| Compound | Space group | System | Functional | Energy of formation [eV per atom] |
|---|---|---|---|---|
| Bi2O2(SO3) | P1 | no spin | r2SCAN | -1.34 |